Simulation summary

We ran ωB97X-D3(BJ) on the oxidative addition Ir(CH2CHCH2)(CO)3(g) + CH3CH2I(g) → Ir(CH2CHCH2)(C2H5)I(CO)3(g) and found that its Hirshfeld charge on the Ir in the first reactant is 0.07 e, its C-I distance (reacting bond in the second reactant) is 2.13 Å, its C-I Mayer bond order (reacting bond in the second reactant) is 1.03 and its Hirshfeld charge on the C at the reaction site in the second reactant is -0.08 e.

When the band of the twist of SiH2 bonded to Cl and O (one mode per cell) at the reacting site after the step O-SiMe3* + SiH2Cl2 → O-SiH2Cl* + SiMe3Cl (earlier: SiMe3(NMe2) binds at O-H and loses NMe2 as HNMe2) on hydroxylated α-cristobalite SiO2(101) (single silanols, 4.9 OH/nm²) (cell covering 1.6 square nanometres) is calculated with DFT (PBEsol) (remark: such values missed their lab check in r2SCAN+rVV10; the product may have lower forms), the harmonic wavenumber is 706 cm-1.

When Fe_Si in Ti5Si3 in P63/mcm, #193 (Δμi ≤ 0 and vacancy E_f ≥ 0 as the only bounds on the rich limits, no limits from other compounds) is calculated with r2SCAN meta-GGA (remark: not checked against measurements), the solution energy (Ti-rich, Fe from bulk Fe) is 0.45 eV and the solution energy (Si-rich, Fe from bulk Fe) is 2.62 eV.

We ran G₀W₀@r2SCAN + r2SCAN relaxation energies on Rh on Be's site in wurtzite BeO in P63mc (remark: less sure for a partly filled d or f shell; an unsure finite-size correction; the carriers may be the host's own; a charge may not be stable; the host's gap may be too narrow; not converged with the cell's size; not checked against measurements) and found that its transition level above valence band (+3/+2) is 0.96 eV.

When Co_Ti in tetragonal SrTiO3 in I4/mcm, #140 (charge -2, spin 3/2, about Ci symmetry, nucleus: O with 1 Ti at 1.81 Å, 1 Co at 2.05 Å and 4 Sr at 2.70 to 2.79 Å, 2.05 Å from the atom with the most spin, mean of 6 alike) is calculated with HSE06 hybrid DFT (remark: some of the distortion may be the host's own), the isotropic ¹⁷O hyperfine coupling a is -15.9 MHz, the axial ¹⁷O hyperfine coupling b (A∥ = a + 2b) is -2.10 MHz, the quadrupole coupling eQVzz/h of ¹⁷O is -0.66 MHz, the field-gradient asymmetry η is 0.36, the net spin on the atom (in its Voronoi cell) is 0.036 electrons and the net s spin on the atom (in its PAW sphere) is 0.005 electrons.

When cubic BN (F-43m) with Sn on 3.12% of the B sites (2.7×10²¹ cm⁻³) (periodic array of neutral dopants, at the undoped r2SCAN lattice, no spin-orbit coupling) is calculated with TASK on r2SCAN geometries (remark: the same calculation in HSE06 missed its lab check), the theoretical change in the band gap (undoped host with as many electrons in jellium) is -0.060 eV, the optical effective mass (undoped host with as many electrons in jellium) is 0.418 m_e and the unscreened plasma energy (undoped host with as many electrons in jellium) is 2.96 eV.

When an N atom (bonded to 4 Ga at 1.91 to 1.97 Å; 2.4 Å from the defect's centre; 4.3 Å into the GaN from the interface at the Ga face (0001) of GaN) at interstitial H (charge -1; 2.9 Å into the GaN from the interface at the Ga face (0001) of GaN) in a stack of pseudomorphic Al0.25Ga0.75N/GaN(0001) is calculated with HSE06 hybrid DFT (remark: one small model of the interface; the alloy is an ordered stand-in), the intrinsic-atomic-orbital (IAO) charge of N (ground state) is -0.87 e.

We ran TASK on interstitial H near the interface of Al2O3 on Ge(001) (0.3 Å into the Ge from interface 2, the lower (001) face of Ge against Al2O3, bonded to 1 O at charge +1, bonded to 1 O at charge -1) (remark: one site in one model; one charge is only metastable; its rebonding leaves an atom further out short of a bond; the H stays a proton, with its electrons on the stack's own atoms; its depth differs with its charge; the same calculation in HSE06 missed its lab check) and found that its transition level above valence band of Ge (0/-1) is -1.63 eV.

When interstitially incorporated Zn in amorphous Cu50Zr50 (inserted into the largest voids, then relaxed, average over sites) is calculated with r2SCAN meta-GGA (remark: a learned potential made the glass), the Bader charge of Zn (at the easiest hop's saddle) is -0.92 e, the Bader volume of Zn (at the easiest hop's saddle) is 19.2 Å³, the magnetic moment of Zn (at the easiest hop's saddle) is 0 μB and the distance from Zn to its nearest atom (at the easiest hop's saddle) is 2.43 Å.

When interstitial H near the interface of SiO2 on Si(111) (9.0 Å into the Si from interface 2, bonded to 2 Si at charge +1, bonded to 1 Si at charge -1) is calculated with r2SCAN meta-GGA (remark: one site in one model; the same calculation in HSE06 missed its lab check), the transition level above valence band of Si (+1/-1) is 0.59 eV.

We ran LC-ωPBE-D3(BJ)/SMD//B3LYP-D4 on Si-N bond breaking by acid hydrolysis (H3O⁺, aqueous) in the SiF3-NHCH3 cluster model of SiCN (3 extra explicit H2O, [etchant] = 1 M, associative pathway) (remark: this method missed its lab check; probably too high, as the hydronium must stay beside the bond) and found that its Gibbs energy of the reactant complex relative to the separated reactants (25 °C) is 44.2 kJ/mol, its Gibbs energy of the first transition state relative to the separated reactants (Si-O forms, 25 °C) is 49.8 kJ/mol, its Gibbs energy of the first intermediate relative to the separated reactants (adduct, 25 °C) is -18.5 kJ/mol, its Gibbs energy of the second transition state relative to the separated reactants (H transfer, 25 °C) is -19.4 kJ/mol, its Gibbs energy of the second intermediate relative to the separated reactants (adduct, 25 °C) is -36.4 kJ/mol and its Gibbs energy of the third transition state relative to the separated reactants (Si-N breaks and H transfer, 25 °C) is 24.8 kJ/mol.

When N on O's site next to interstitial Cu in monoclinic HfO2 in P21/c (charge -1, spin 1/2, on the O site with 4 Hf at a mean 2.20 Å, about C1 symmetry, nucleus: Hf with 7 O at 2.07 to 2.29 Å and 1 Cu at 2.68 Å, 2.68 Å from the atom with the most spin) is calculated with HSE06 hybrid DFT (remark: hardly checked against measurements for such a metal; this charge is never the stable one; the orbital term is left out, and may be large; the isotropic part lacks core polarization), the isotropic ¹⁷⁷Hf hyperfine coupling a is 37.7 MHz and the axial ¹⁷⁷Hf hyperfine coupling b (A∥ = a + 2b) is 8.23 MHz.

We ran r2SCAN on HSE06 geometries on a F_O-N_O pair in θ-Al2O3 (charge +1, spin 1/2, on the O site with 3 Al at a mean 1.83 Å and the O site with 3 Al at a mean 1.79 Å, about C1 symmetry, nucleus: Al with 4 O at 1.86 to 1.99 Å and 1 N at 1.88 Å, 1.88 Å from the atom with the most spin) (remark: the sign means little, as η is near 1) and found that its quadrupole coupling eQVzz/h of ²⁷Al is -11.7 MHz.

When a Ga atom (bonded to 3 O and 1 H; to 4 O without the defect; 1.74 Å from the defect) at an O vacancy holding one H (charge +1; as H on metal; the missing O was bonded to 3 Ga; nearest metals Ga at 1.8 Å, Ga at 1.9 Å, Ga at 2.5 Å, Zn at 3.4 Å and Zn at 3.6 Å) in a-Ga-Zn-O (cation ratio Ga:Zn = 1:2) is calculated with r2SCAN meta-GGA (remark: not checked against measurements; a learned potential made the glass; includes a lasting rearrangement of the glass; without the cell's charged background, about 0.2 eV higher per unit of positive charge; with the core hole its sign may differ), the initial-state Ga 1s binding-energy shift (relative to its element's mean in the defect-free film) is 0.75 eV and the initial-state Ga 1s binding-energy shift (relative to the same atom without the defect) is 0.44 eV.

We ran r2SCAN meta-GGA on an In atom (bonded to 5 O; 2.55 Å from the defect) at an O vacancy (charge +2; the missing O was bonded to 2 In, 1 Ga and 1 Zn; nearest metals In at 2.4 Å, In at 2.5 Å, Ga at 2.6 Å, Zn at 2.9 Å and Zn at 3.0 Å) in amorphous In-Ga-Zn oxide (In:Ga:Zn = 3:2:1) (remark: not checked against measurements; a learned potential made the glass; without the cell's charged background, about 0.2 eV higher per unit of positive charge; with the core hole its sign may differ) and found that its initial-state In 1s binding-energy shift (relative to its element's mean in the defect-free film) is -0.02 eV and its initial-state In 1s binding-energy shift (relative to the same atom without the defect) is 0.04 eV.

We ran PBEsol (partly with r2SCAN force constants) + T-matrix on Mn_Sn in rutile SnO2 in P42/mnm, #136 (neutral defect with 3 unpaired electrons) (remark: not checked against measurements; leaves out scattering by the defect's spin or reorientation) and found that its lowest resonant phonon-scattering frequency (sharp or broad, from the scattering phase shifts) is 4.1 THz.

When the reaction Si-O + H2S → Si-SH + H-O of one molecule with one Si-O bond in BPSG with an atomic ratio B:P:Si = 3:2:14 (modeled as Si28B6P4O75) (at one Si–O–B site with a 140° angle, chosen for a low-energy product, scissile bond 1.6 Å, 4 O on the attacked Si, 1 B and 1 Si on the leaving O) is calculated with rev-vdW-DF2 on r2SCAN+rVV10 geometries (remark: barely checked against measurements; the glass is a bond-switching model; probably about 0.2 eV too low, to judge by coupled cluster on molecules), the transition-state energy (relative to the free gas and the empty glass) is 1.89 eV and the activation barrier (from the molecule's lowest state beside the bond) is 2.19 eV.

When the gas-phase dissociation PCl2(NHtBu) → PCl(NHtBu) + Cl is calculated with CCSD(T)//ωB97X-D3(BJ) (remark: not checked against measurements), the bond dissociation energy at 0 K is 3.45 eV.

We ran r2SCAN meta-GGA on an O atom (bonded to 2 In and 2 Zn; 2.79 Å from the defect) at interstitial H (charge -1; as a hydroxyl; nearest metals Zn at 2.4 Å, In at 2.6 Å, In at 2.7 Å, Zn at 2.8 Å and In at 2.9 Å) in a-In-Zn-O (cation ratio In:Zn = 2:1) (remark: not checked against measurements; a learned potential made the glass; it may ionize in a larger cell; metals trap two of the electrons, and in HSE06 such forms are almost never as stable as charge +1; includes a lasting rearrangement of the glass; without the cell's charged background, about 0.2 eV higher per unit of positive charge; with the core hole its sign may differ) and found that its initial-state O 1s binding-energy shift (relative to its element's mean in the defect-free film) is 0.34 eV and its initial-state O 1s binding-energy shift (relative to the same atom without the defect) is 0.23 eV.

When a Ga atom (bonded to 4 O; 2.90 Å from the defect) at an O vacancy holding two H (charge +2; as one H on metal and a hydroxyl; the missing O was bonded to 3 In and 1 Zn; nearest metals In at 2.1 Å, In at 2.1 Å, Zn at 2.5 Å, In at 2.6 Å and Zn at 3.2 Å) in amorphous indium gallium zinc oxide with an atomic ratio of In:Ga:Zn = 2:1:3 is calculated with LAK on r2SCAN geometries (remark: such values missed their lab check; a learned potential made the glass), the quadrupole coupling C_Q of ⁷¹Ga is 16.0 MHz.

When a Si_In-V_P pair in zincblende InP (charge 0, atom: Si with 3 P at 2.34 to 2.35 Å, part of the defect) is calculated with r2SCAN meta-GGA (remark: the vacancy's electrons may be shared out unevenly), the Bader charge of Si (ground state) is 0.97 e.

We ran r2SCAN meta-GGA on Ta-substituted ZnO (P63mc, Zn-site dopant fraction 6.25%, dopant concentration 2.6×10²¹ cm⁻³) (periodic array of neutral dopants, at the undoped r2SCAN lattice, second-lowest competing form, site symmetry m) (remark: not checked against measurements) and found that its energy relative to the preferred form with site symmetry 1 is 0.68 eV, its mean nearest-neighbor distance of Ta is 1.974 Å, its shortest nearest-neighbor distance of Ta is 1.922 Å, its longest nearest-neighbor distance of Ta is 2.031 Å, its displacement of Ta from the lattice site is 0.39 Å and its magnetic moment per dopant is 1.24 μB.

We ran optB88-vdW//rev-vdW-DF2 on cyclo[C(CHCH)CCCHCH]/NiAl(100) adsorption system (Al-terminated surface) (remark: the same calculation in rev-vdW-DF2 missed its lab check) and found that its formation energy (against CH4(g) and H2(g)) is 6.49 eV.

We ran r2SCAN meta-GGA on an O vacancy near the interface of SiO2 on polar 4H-SiC surfaces (5.0 Å into the amorphous SiO2 from interface 1, the Si face (0001) of 4H-SiC against SiO2) (remark: one site in one model; shallow levels aren't counted) and found that its stable charge across the gap of 4H-SiC is 0.00 e.